Calculated properties

formula & space group & theory & remark & v_t [km s⁻¹] & mean acoustic wave velocity [km s⁻¹] & characteristic Debye temperature Θ [K] & lower limit of lattice thermal conductivity [W/m·K] \\
\hline
Mg4Au5In & P4/mmm & r2SCAN & metallic, and in good metals electrons carry most of the heat & 1.30 & 1.48 & 168 & 0.47 \\